First-principles data

## Rh2Si [#225], (111)-oriented surface
PBEsol results
surface formation energy: 2.00 J/m2

## Ta2Mn3Co [R-3m], (0001) surface
r2SCAN results
surface formation energy: 2.82 J/m2

## Hf2NiO5 [#2]
r²SCAN+U results
E_form: -3.09 eV/atom

## InIrO [P-3], no spin
r2SCAN results
E_form: -0.88 eV/atom

## Cu2Ni [#71]
r2SCAN results
magnetic moment per atom: 0.00 Bohr magnetons per atom

## half-Heusler MnNiSb [F-43m], (100) surface
r2SCAN results
surface formation energy: 1.44 J/m2

## FeZn [#123]
r2SCAN results
volume per atom: 12.5 A^3/atom

## Co9Si4V3 [#221], double counting: fixed, bands: pbesol, kelvin: 600
PBEsol+DMFT at 600 K with a fixed double counting results
minimum of the magnetic-ion character at the VBM and at the CBM (DMFT, 0 if gapless or if the gap is set by a wide band): 0.00 %

## Ti2VCoZnSi [Cmcm]
r2SCAN results
magnetic moment per atom: 0.00 Bohr magnetons per atom

## BCoW [#62]
r2SCAN results
orientationally averaged coefficient of linear thermal expansion α_L at 300 K from fully quasiharmonic r²SCAN calculations: 5.9 ppm/°C
fraction of the positive contribution to thermal expansion canceled by modes with negative Grüneisen parameters at 300 K (r2SCAN): 0.00 %

## As5NbTi3 [#189]
r²SCAN+rVV10 results
volume per atom: 17.5 A^3/atom

## Ca2O6RuTc [#14], (21-1)-oriented surface
r2SCAN results
surface formation energy: 1.46 J/m2

## TiV2O6 [C2/m]
r²SCAN+U results
E_form: -2.70 eV/atom

## Al3Rb3Si20 [#223]
LAK results
volume per atom: 22.2 A^3/atom

## AgSiTa3 [#8]
r2SCAN results
theoretical density: 13.35 g/cm^3
E_hull (compound itself excluded from the hull): 114 meV/atom
cohesion energy: 6.55 eV/atom
N(E_F): 0.53 per eV per atom

## MnNTi2 [#194]
r2SCAN results
E_form: -1.04 eV/atom

## Al13Fe2Nb5 [#87]
PBEsol results
compression modulus: 136 GPa

## Ca3HfO5 [#12]
r2SCAN results
E_form: -3.39 eV/atom

## Cs8MoAs14S4 [C2]
r²SCAN+rVV10 results
volume per atom: 38.3 A^3/atom

## Ca2MnAl3 [C2], (112) surface
r2SCAN results
surface formation energy: 1.05 J/m2

## C2O6Zr [#14]
r²SCAN+rVV10 results
theoretical density: 3.20 g/cm^3
E_hull (compound itself excluded from the hull): 22 meV/atom
cohesion energy: 6.45 eV/atom

## HfN5PZn3 [#33]
r²SCAN+rVV10 results
volume per atom: 11.5 A^3/atom

## I2KRb2 [#129], (001)-oriented surface
r²SCAN+rVV10 results
electron work function: 1.78 eV

## AlCuSSe [#33], light: 405, lifetime: 1, gap: HSE06, bands: semilocal
HSE06, with r²SCAN's spin-orbit correction results
calculated energy gap of the cell's light-absorbing material: 2.81 eV

## CoTi3W6 [#123]
r2SCAN results
E_form: -0.09 eV/atom

## Nb2Te5Zn2 [#1]
r²SCAN+rVV10 results
magnetic moment per atom: 0.00 Bohr magnetons per atom

## C6CrGa5Ta12 [#189], double counting: fixed, bands: r2scan, kelvin: 600
r²SCAN+DMFT at 600 K with a fixed double counting, paramagnetic results
E_g (DMFT, paramagnetic): 0.0 eV
DMFT mass enhancement 1/Z: 1.19
linear specific-heat coefficient γ (DMFT, per f.u.): 27.2 mJ/(mol K²)
largest long-lived local moment along one axis in paramagnetic DMFT: 0.70 μ_B
largest instantaneous local magnetic moment along one axis from DMFT: 2.08 μ_B

## AsCoGaO3Sr2 [#129]
r2SCAN results
remark: the magnetic order is undecided
largest local moment: 0.97 μ_B
μ_0M: 0.00 T
unsigned degree of spin polarisation at E_F: 0.00 %
magnetic energy difference ΔE = E_other − E_FM (lowest-energy other order): -2.7 meV per magnetic atom

## Al4Pd2Sc [#166]
PBEsol results
magnetic moment per atom: 0.00 Bohr magnetons per atom

## Sr2Pb2HoCu3O8 [P4/mmm]
HSE06 results
remark: 4f levels left out
calculated E_g (direct): 2.20 eV

## B2CrF8 [#84]
r²SCAN+U+rVV10 results
volume per atom: 11.7 A^3/atom

## Se5V [#20]
r²SCAN+rVV10 results
magnetic moment per atom: 0.00 Bohr magnetons per atom